First-principles data

HSE06//r²SCAN+rVV10 run on initially bare (110) surface of rutile SnO₂ after exchanging 0.8 oxygen atoms per square nanometer for 2 chlorine atoms apiece, reaction O(surface) + 2 HCl(g) → 2 Cl(surface) + H2O(g), cell area 1.29 nm² (remark: not checked against measurements; sensitive to the slab's thickness) finished: mean ΔE_rxn from zero up to this coverage = -2.02 eV
HSE06//r²SCAN+rVV10 run on N-adsorbed Ge(100) (θ = 3.1 N/nm², clean starting surface: p(2×2), buckled dimers), reaction N(g) → N(surface), cell area 1.28 nm² (remark: r2SCAN+rVV10 missed its lab check on metals; a rebuilt layer, which a real surface needn't reach) finished: mean ΔE_rxn from zero up to this coverage = -4.58 eV
r²SCAN+rVV10 run on initially bare Al(100), after adsorbing 9.4 F per nm², reaction 1/2 F2(g) → F(surface), 1.27 nm² cell (remark: this method missed its lab check; a rebuilt layer, which a real surface needn't reach) finished: mean ΔE_rxn from zero up to this coverage = -4.78 eV, interval-averaged reaction energy (coverage from 6.3/nm² to the current coverage) = -4.81 eV
rev-vdW-DF2//r²SCAN+rVV10 run on NiAl(110) + 17.3 O/nm² (adsorbed on the bare surface), reaction 1/2 O2(g) → O(surface), cell area 0.92 nm² (remark: r2SCAN+rVV10 missed its lab check; a rebuilt layer, which a real surface needn't reach; r2SCAN+rVV10's magnetism here may be an artefact) finished: mean ΔE_rxn from zero up to this coverage = -4.07 eV, interval-averaged reaction energy (coverage from 13.0/nm² to the current coverage) = -4.47 eV
HSE06//r²SCAN+rVV10 run on originally adsorbate-free β-Si₃N₄(101̄0) with 4.5 × 10¹⁴ N atoms/cm² each replaced by 3 F, reaction N(surface) + 3/2 F2(g) → 3 F(surface) + 1/2 N2(g), cell area 1.32 nm² (remark: not checked against measurements; a rebuilt layer, which a real surface needn't reach) finished: mean ΔE_rxn from zero up to this coverage = -13.27 eV
rev-vdW-DF2//r²SCAN+rVV10 run on initially bare RuAl(110), after adsorbing 16.0 F per nm², reaction HF(g) → F(surface) + 1/2 H2(g), 1.00 nm² cell (remark: r2SCAN+rVV10 missed its lab check; a rebuilt layer, which a real surface needn't reach; r2SCAN+rVV10's magnetism here may be an artefact) finished: mean ΔE_rxn from zero up to this coverage = -1.32 eV
r²SCAN+rVV10 run on F-terminated bixbyite In₂O₃(111) (fluorinated, 3.4 bridging F nm⁻²) with an additional 2.3 HF nm⁻² adsorbed, reaction HF(g) → HF(surface, split or whole), cell area 1.78 nm² (remark: not checked against measurements; a rebuilt layer, which a real surface needn't reach) finished: mean ΔE_rxn from zero up to this coverage = -1.42 eV, interval-averaged reaction energy (coverage from 1.1/nm² to the current coverage) = -1.52 eV
RPBE//r²SCAN+rVV10 run on mixed H/Br-terminated Si(110), made from the one-H-per-top-Si-atom surface by replacing 2.4 H per nm² with Br, reaction H(surface) + 1/2 Br2(g) → Br(surface) + 1/2 H2(g), cell area 1.25 nm² (remark: r2SCAN+rVV10 missed its lab check on metals) finished: mean ΔE_rxn from zero up to this coverage = -1.03 eV
r²SCAN+rVV10 run on initially bare CoSi2(111), ending in a Si-Co-Si trilayer, after adsorbing 12.8 F per nm², reaction F(g) → F(surface), 1.10 nm² cell (remark: not checked against measurements; a rebuilt layer, which a real surface needn't reach) finished: mean ΔE_rxn from zero up to this coverage = -5.15 eV
r²SCAN+rVV10 run on Mo(110) slab, initially bare, with H surface coverage of 4.8 atoms per square nanometre, reaction H(g) → H(surface), cell area 0.84 nm² (remark: this method missed its lab check) finished: mean ΔE_rxn from zero up to this coverage = -3.17 eV
rev-vdW-DF2//r²SCAN+rVV10 run on Ir(111) slab, initially bare, with Cl surface coverage of 15.7 atoms per square nanometre, reaction HCl(g) → Cl(surface) + 1/2 H2(g), cell area 0.76 nm² (remark: r2SCAN+rVV10 missed its lab check; a rebuilt layer, which a real surface needn't reach) finished: mean ΔE_rxn from zero up to this coverage = -0.21 eV
RPBE//r²SCAN+rVV10 run on Pt(110) slab, initially bare, with Cl surface coverage of 13.8 atoms per square nanometre, reaction 1/2 Cl2(g) → Cl(surface), cell area 0.87 nm² (remark: r2SCAN+rVV10 missed its lab check; a rebuilt layer, which a real surface needn't reach; its electronic state is in doubt; r2SCAN+rVV10's magnetism here may be an artefact) finished: mean ΔE_rxn from zero up to this coverage = -0.82 eV, interval-averaged reaction energy (coverage from 9.2/nm² to the current coverage) = -0.33 eV
rev-vdW-DF2//r²SCAN+rVV10 run on initially bare cubic TaN(100), after adsorbing 1.3 Cl per nm², reaction 1/2 Cl2(g) → Cl(surface), 0.77 nm² cell (remark: not checked against measurements; the starting surface has a lower form) finished: mean ΔE_rxn from zero up to this coverage = -2.82 eV
rev-vdW-DF2//r²SCAN+rVV10 run on Cu(110) slab, initially bare, with O surface coverage of 5.6 atoms per square nanometre, reaction H2O(g) → O(surface) + H2(g), cell area 0.72 nm² (remark: r2SCAN+rVV10 missed its lab check; a rebuilt layer, which a real surface needn't reach) finished: mean ΔE_rxn from zero up to this coverage = 0.47 eV
RPBE//r²SCAN+rVV10 run on F-substituted hydroxylated hexagonal La₂O₃(0001) (rearranged OH termination, 0.8 OH replaced per nm²), reaction OH(surface) + HF(g) → F(surface) + H2O(g), cell area 1.20 nm² (remark: not checked against measurements) finished: mean ΔE_rxn from zero up to this coverage = -0.98 eV
r²SCAN+rVV10 run on restructured clean m-HfO₂(001) after adsorption of 8.5 HCl molecules per nm², reaction HCl(g) → HCl(surface, split or whole), cell area 1.05 nm² (remark: not checked against measurements; a rebuilt layer, which a real surface needn't reach) finished: mean ΔE_rxn from zero up to this coverage = -1.50 eV, interval-averaged reaction energy (coverage from 5.7/nm² to the current coverage) = -0.89 eV